Calculated properties

At the DFT (r2SCAN) level, a neutral vacancy on the Pd sublattice (V_Pd) (next to 2 Mn and 10 Pd) in tetragonal MnPd8 [I4/mmm, #139] (27 atoms per supercell) shows a density of states within about 0.4 eV of the Fermi energy of 1.026 states/eV per atom, a spin polarization near EF of -0.61 %, a net μ_spin per cell of 17.76 μ_B and a largest on-site spin moment of 4.145 μ_B.
According to DFT-PBEsol, tetragonal GaRu [P4/mmm, #123] (at a (001) biaxial strain of -1.5%) has a density of states within about 0.4 eV of the Fermi energy of 0.817 states/eV per atom.
According to DFT-PBEsol, a Nb-for-Mo substitution (Nb_Mo) in cubic MoNi5 [F-43m, #216] (1 out of 4) has a density of states within about 0.4 eV of the Fermi energy of 0.933 states/eV per atom.
At the DFT-PBEsol level, neutral Ca on the Rb site (Ca_Rb) in cubic CaF6NiRb2 [Fm-3m, #225] (30-atom cell, chemical potentials of the pure elements) shows a formation energy E_f of -0.90 eV.